Simulation summary

HSE06 hybrid DFT predicts that a (001)-oriented surface of A15 Mo (d_slab = 10.6 Å) (remark: doubtful: it includes the strain energy of another functional's geometry) has a surface energy of 3.23 J/m2. As measured, Mo (Im-3m) has a mean surface energy of 1.96 J/m² (solid-vapor, at the melting point).